Calculated properties

| formula | space group | functional | result |
|---|---|---|---|
| Mg4AlPS4 | No. 82 | r2SCAN meta-GGA | magnetization M 0.00 Bohr magnetons per atom |
| HfTi2S6 | P21/m | r2SCAN meta-GGA | formation enthalpy -1.59 eV atom⁻¹ |
| Ge3Te2Se | No. 156 | r2SCAN+D4, averaged at 300 K | average hole effective mass 0.63 mₑ |
| copper zirconium telluride (CuZr2Te4) | No. 227 | r2SCAN meta-GGA | degree of current spin polarization (negative when minority-spin dominated) 0.0 %; smallest unscreened plasma frequency for any polarisation direction 2.70 eV; largest principal plasma frequency 2.70 eV; ρλ product 27.1 10⁻¹⁶ Ω m²; resistivity times electron mean free path along the axis where the product is smallest 27.1 10⁻¹⁶ Ω m²; resistivity–mean free path product along the least favorable axis 27.1 10⁻¹⁶ Ω m² |